| Crystal | Space group | Method | Near-Fermi-level density of states (DOS, window half-width ≈ 0.2 eV) [states/eV per atom] | Mean magnitude of the group velocity on the Fermi surface [10⁵ m/s] |
|---|---|---|---|---|
| NbS2 | R-3m | r2SCAN+D3(BJ) | 0.616 | 4.373 |